r2SCAN meta-GGA predicts that an In atom (with a share of the trapped electrons; neighbours O at 2.07, 2.17 and 2.19 Å; nearest metal Ga at 2.66 Å; 1.62 Å from the defect) at an O vacancy (charge 0; the missing O was bonded to 1 In, 1 Ga and 1 Zn; nearest metals In at 1.6 Å, Ga at 1.7 Å, Zn at 2.2 Å, Zn at 3.0 Å and Ga at 3.6 Å) in a-InGaZnO4 (remark: not checked against measurements; a learned potential made the glass; with the core hole its sign may differ) has an initial-state In 1s binding-energy shift (relative to its element's mean in the defect-free film) of 0.66 eV and an initial-state In 1s binding-energy shift (relative to the same atom without the defect) of 0.28 eV.